Simulation summary

monoclinic Mg2AlTi9N12 (space group No. 10) was studied in DFT (r2SCAN), where its K0 equals 271 GPa.
orthorhombic CoRu2B (space group No. 62) was studied in DFT (r2SCAN), where its K0 equals 275 GPa.